[LDA] Sc₂Ge₂Te₅ (P3̄m1), +3% biaxial strain parallel to (0001), zero out-of-plane strain: hole mass (harmonic mean over directions) = 0.806 m_e
[GLLB-SC] Sb₂SSeTe (R3m): hole mass (harmonic mean over directions) = 0.791 m_e
[PBE+D3(BJ)] wurtzite CdSe (P6₃mc), biaxially strained by -2.4% in the (0001) plane: hole mass (harmonic mean over directions) = 0.181 m_e, energy relative to the unstrained cell = 8.562 meV/atom, mean in-plane stress, positive in tension = -1.961 GPa; vs experimental value: unstrained CdSe (P63mc): hole mass 0.6 m_e
[revPBE] HfGeSi4N8 (F-43m): hole mass (harmonic mean over directions) = 1.323 m_e